{"compound": "periclase (MgO)", "system": "F at the O position neighboring F at the O position, charge +1, spin 1/2, about D2h symmetry", "method": "DD-PBE0 on HSE06 geometries", "remark": "this charge is never the stable one", "net spin on all the F atoms [electrons]": 0.21, "net spin on all the Mg atoms [electrons]": 0.53, "net spin on all the O atoms [electrons]": 0.26}
{"compound": "monoclinic HfO2", "system": "Nb at the Hf position neighboring a F interstitial defect, -1 charge state, S = 1/2, symmetry close to C1", "method": "r²SCAN on HSE06 geometries", "net spin on all the F atoms [electrons]": 0.01, "net spin on all the Hf atoms [electrons]": 0.03, "net spin on all the Nb atoms [electrons]": 0.78, "net spin on all the O atoms [electrons]": 0.17}
{"compound": "monoclinic ZrO2", "space_group": "P21/c, no. 14", "system": "F at the O position neighboring N at the O position, net charge -1, electron spin 1/2, host O sites with 4 bonds to Zr averaging 2.21 Å and 3 averaging 2.09 Å, symmetry close to C1", "method": "HSE06", "net spin on all the F atoms [electrons]": 0.01, "net spin on all the N atoms [electrons]": 0.00, "net spin on all the O atoms [electrons]": 0.30, "net spin on all the Zr atoms [electrons]": 0.69}
{"compound": "HfSiO4", "space_group": "I41/amd", "system": "F on O's site next to interstitial H, charge +1, spin 1/2, about C1 symmetry", "method": "r²SCAN on HSE06 geometries", "remark": "this charge is never the stable one", "net spin on all the F atoms [electrons]": 0.06, "net spin on all the H atoms [electrons]": 0.62, "net spin on all the Hf atoms [electrons]": 0.01, "net spin on all the O atoms [electrons]": 0.30, "net spin on all the Si atoms [electrons]": 0.01}
{"compound": "ordered Hf0.5Zr0.5O2", "space_group": "Pc, no. 7", "system": "F at the O position neighboring Ga at the Hf position, polar orthorhombic polymorph, (001) planes occupied alternately by hafnium and zirconium, net charge +1, electron spin 1/2, at the oxygen position averaging 2.11 Å from 2 Hf and 1 Zr, symmetry close to C1", "method": "HSE06", "remark": "a lower, rearranged state exists", "net spin on all the F atoms [electrons]": 0.00, "net spin on all the Ga atoms [electrons]": -0.01, "net spin on all the Hf atoms [electrons]": -0.01, "net spin on all the O atoms [electrons]": 1.03, "net spin on all the Zr atoms [electrons]": -0.02}
{"compound": "hexagonal GaN", "system": "F at the N position neighboring Mn at the Ga position, q = +1, S = 5/2, approximate Cs symmetry", "method": "r²SCAN on HSE06 geometries", "net spin on all the F atoms [electrons]": 0.07, "net spin on all the Ga atoms [electrons]": 0.11, "net spin on all the Mn atoms [electrons]": 4.51, "net spin on all the N atoms [electrons]": 0.32}
{"compound": "ZrSiO4", "space_group": "I41/amd", "system": "F on O's site next to a vacancy of O, charge -2, spin 1/2, about Cs symmetry", "method": "PBEsol on HSE06 geometries", "net spin on all the F atoms [electrons]": 0.00, "net spin on all the O atoms [electrons]": 0.26, "net spin on all the Si atoms [electrons]": 0.19, "net spin on all the Zr atoms [electrons]": 0.55}